1. perovskite SrTiO3 with 1 Na for Sr and 1 Ta for Ti in 8 formula units, one quasi-random cell, stress-free: DFT-LDA (remark: not checked against measurements) energy of formation from the perovskites, 0.875 SrTiO3 + 0.125 NaTaO3 38.8 meV per formula unit